Computed values

Zn₂NiSr [R3m, #160] by HSE06 => calculated band gap 0.0 eV
BaBiO2I [I4mm] by r2SCAN+D3(BJ) => calculated band gap 2.4 eV